- InGa2N3 (Cmc21): a search for surface states (r²SCAN) (remark: may differ on a face or cut of like energy) computed energy depth to which empty surface states extend into the bandgap 0.07 eV, computed in-gap extent of occupied surface states above the bulk VBM 0.10 eV, computed portion of the bandgap spanned by surface states 0.17 eV
- Cu₂MgSiSe₃S (Cm): a search for surface states (r²SCAN) computed energy depth to which empty surface states extend into the bandgap 0.00 eV, computed in-gap extent of occupied surface states above the bulk VBM 0.00 eV, computed portion of the bandgap spanned by surface states 0.00 eV
- Ca₂SnO₄ (Pbam): a search for surface states (r²SCAN) (remark: may differ on a face or cut of like energy) computed energy depth to which empty surface states extend into the bandgap 0.12 eV, computed in-gap extent of occupied surface states above the bulk VBM 0.53 eV, computed portion of the bandgap spanned by surface states 0.65 eV
- chalcopyrite MgSiAs₂: a search for surface states (r²SCAN) (remark: may differ on a face or cut of like energy) computed energy depth to which empty surface states extend into the bandgap 0.44 eV, computed in-gap extent of occupied surface states above the bulk VBM 0.00 eV, computed portion of the bandgap spanned by surface states 0.44 eV
- Ca₃Al₂O₆ (I4/mmm): a search for surface states (r²SCAN) (remark: may differ on a face or cut of like energy) computed energy depth to which empty surface states extend into the bandgap 0.04 eV, computed in-gap extent of occupied surface states above the bulk VBM 0.00 eV, computed portion of the bandgap spanned by surface states 0.04 eV
- monoclinic HfMo₂O₈ (C2/c): a search for surface states (r²SCAN) (remark: may differ on a face or cut of like energy) computed energy depth to which empty surface states extend into the bandgap 0.00 eV, computed in-gap extent of occupied surface states above the bulk VBM 0.75 eV, computed portion of the bandgap spanned by surface states 0.75 eV
- Ba2PbUO6 (Fm-3m): a search for surface states (r²SCAN+rVV10) computed energy depth to which empty surface states extend into the bandgap 0.05 eV, computed in-gap extent of occupied surface states above the bulk VBM 0.13 eV, computed portion of the bandgap spanned by surface states 0.18 eV
- ZnGeAsP (Cc): a search for surface states (r²SCAN+rVV10) (remark: may differ on a face or cut of like energy) computed energy depth to which empty surface states extend into the bandgap 0.71 eV, computed in-gap extent of occupied surface states above the bulk VBM 0.00 eV, computed portion of the bandgap spanned by surface states 0.71 eV
- LuAlO₃ (Pnma): a search for surface states (r²SCAN) (remark: may differ on a face or cut of like energy) computed energy depth to which empty surface states extend into the bandgap 2.33 eV, computed in-gap extent of occupied surface states above the bulk VBM 0.50 eV, computed portion of the bandgap spanned by surface states 2.83 eV
- ScAlN₂ (Pna2₁): a search for surface states (r²SCAN) (remark: may differ on a face or cut of like energy) computed energy depth to which empty surface states extend into the bandgap 0.57 eV, computed in-gap extent of occupied surface states above the bulk VBM 0.25 eV, computed portion of the bandgap spanned by surface states 0.81 eV
- Ca₂Cu₂HfS₅ (C2/m): a search for surface states (r²SCAN) computed energy depth to which empty surface states extend into the bandgap 0.00 eV, computed in-gap extent of occupied surface states above the bulk VBM 0.00 eV, computed portion of the bandgap spanned by surface states 0.00 eV
- Ruddlesden-Popper SrLa₂Al₂O₇ (I4/mmm): a search for surface states (r²SCAN) computed energy depth to which empty surface states extend into the bandgap 0.00 eV, computed in-gap extent of occupied surface states above the bulk VBM 0.00 eV, computed portion of the bandgap spanned by surface states 0.00 eV
- CuAlTe2 (I-42d): a search for surface states (r²SCAN+rVV10) (remark: may differ on a face or cut of like energy) computed energy depth to which empty surface states extend into the bandgap 0.64 eV, computed in-gap extent of occupied surface states above the bulk VBM 0.00 eV, computed portion of the bandgap spanned by surface states 0.64 eV
- CuGaTeS (Cc): a search for surface states (r²SCAN) (remark: may differ on a face or cut of like energy) computed energy depth to which empty surface states extend into the bandgap 0.00 eV, computed in-gap extent of occupied surface states above the bulk VBM 0.00 eV, computed portion of the bandgap spanned by surface states 0.00 eV